Formula; Symmetry; System; Theory; Remark; Result; experiment
KAgH3; I4/mmm, tetragonal; -; vdW-DF2; -; volume per atom 15 Å³/atom; -
Hf2Ir2Co2InGa; P-4m2; +2% biaxial strain in the (001) plane; optB88-vdW; -; DOS within ~0.2 eV of EF 0.609 states/eV per atom; -
PtNi2CuTi4; P4mm, tetragonal; -; DFT (PBEsol); -; DOS within ~0.2 eV of EF 1.296 states/eV per atom; -
AgCu2Sn5; Cm, monoclinic; -; DFT (PBEsol); -; DOS within ~0.2 eV of EF 0.404 states/eV per atom; -
Na3TaF8; C2/c, monoclinic; biaxial ε∥ = +2%, (100) plane; DFT (PBEsol); doubtful; conduction-band effective mass 6.64 m_0; -
Fe2Co2Pd3; R3m, rhombohedral; biaxial ε∥ = +0.8%, (0001) plane; hybrid DFT (HSE06); -; calculated band gap Eg 0.0 eV; -
Sn4SiGe3; R3m; -; SCAN; -; volume per atom 28 Å³/atom; -
La5AuS8; I-4, tetragonal; -; hybrid DFT (HSE06); -; calculated minimum vertical band gap 2.328 eV; -
PdNi3B2; Fmm2; -2% uniaxial strain along [100]; DFT (PBEsol); -; volume per atom 9 Å³/atom; -
Mg4SSe3; Pmm2, orthorhombic; -; hybrid DFT (HSE06); -; calculated band gap Eg 3.6 eV; -
La3ZrIr2Rh2; P4mm; -; vdW-DF-C09; doubtful: it includes the strain energy of another functional's geometry; formation energy -0.6 eV atom⁻¹; -
UFe2Ge2; I4/mmm, tetragonal; uniaxial [001] strain of +2%; DFT (PBEsol); -; "a-axis lattice constant 3.963 Å; c-axis length 9.659 Å; mass per unit volume 10.84 g/cm^3; average nearest-neighbour interatomic distance 2.455 Å; d_min(Fe–first shell) 2.303 Å; maximum first-shell Fe–neighbour separation r_max 2.303 Å"; unstrained UFe2Ge2 (ThCr2Si2 type, I4/mmm): a = 4.024, c = 9.964 Å
PtFePdNi; P2/m, monoclinic; -; DFT (PBEsol); -; bulk modulus 224 GPa; -
Cd4SnTe5; I4/mmm, tetragonal; -; hybrid DFT (HSE06); doubtful: it includes the strain energy of another functional's geometry; formation energy -0.4 eV atom⁻¹; -
V5Ta; P-62m, hexagonal; -; DFT (PBEsol); -; formation energy 0.3 eV atom⁻¹; -
LaSb; P4/mmm, tetragonal; -; DFT (r2SCAN); -; "a-axis lattice constant 4.192 Å; c-axis length 3.471 Å; mass per unit volume 7.095 g/cm^3; average nearest-neighbour interatomic distance 3.435 Å"; -
BaAgZn6; P4/mmm; -; DFT (r2SCAN); -; volume per atom 21 Å³/atom; -
HfMnC; P-62m, hexagonal; biaxial ε∥ = -2.4%, (0001) plane; DFT (LDA); -; calculated band gap Eg 0.0 eV; -
TlCuTiSe3; P2_1/m, monoclinic; -; hybrid DFT (HSE06); -; calculated minimum vertical band gap 1.048 eV; -
NiAuCu3In; P-6m2, hexagonal; -; TM; -; volume per atom 14 Å³/atom; -
K5CuBi2; R-3m, rhombohedral; -; hybrid DFT (HSE06); -; formation energy -0.4 eV atom⁻¹; -
Ta3Ru3Cu4; P3m1, trigonal; -; DFT (r2SCAN); -; "mass per unit volume 12.65 g/cm^3; average nearest-neighbour interatomic distance 2.674 Å; a-axis lattice constant 2.736 Å; c-axis length 22.28 Å; average distance from the Ru site to its 12 nearest neighbors 2.702 Å"; -
Cr5Re2; I4/mmm, tetragonal; -; WC; doubtful: it includes the strain energy of another functional's geometry; formation energy 0.0 eV atom⁻¹; -
InS; Fm-3m, cubic; at a pressure of 1.5 GPa; RPA@r²SCAN; -; enthalpy difference with respect to the I4/mmm structure 134.2 meV per atom; -
TcAuF6; R-3, rhombohedral; -; SCAN+rVV10; doubtful: it includes the strain energy of another functional's geometry; formation energy -1.7 eV atom⁻¹; -
ScB2N3; P6_3/m, hexagonal; -; vdW-DF3-opt2; -; conduction-band effective mass 0.42 m_0; -
Zn2NiO3; P-3m1, trigonal; -; SevenNet-l3i5 (machine-learned potential); -; "Hill shear modulus 63.46 GPa; Hill-averaged Young's modulus 170.4 GPa; C11 276.2 GPa; C12 133.0 GPa; C13 126.8 GPa; C33 294.7 GPa"; -
Pt2NiAgCo8; P2/m, monoclinic; uniaxial [010] strain of -1%; PET-OMat-S (machine-learned potential); -; "E_strained − E_unstrained 0.373 meV per atom; tension-positive uniaxial stress -0.991 GPa"; -
Zn2As2O7; P-1, triclinic; -; DFT (r2SCAN); -; formation energy -1.5 eV atom⁻¹; -
KOsAlH6; P312, trigonal; -; GW (G0W0 from r²SCAN); -; calculated band gap Eg 4.0 eV; -
Zr7Te; Fm-3m, cubic; -; DFT (r2SCAN); -; DOS within ~0.2 eV of EF 1.073 states/eV per atom; -
KLiZnTe2; I-4m2; -; DFT (LDA); doubtful; hole effective mass mh* harmonically averaged over directions 0.632 m_0; -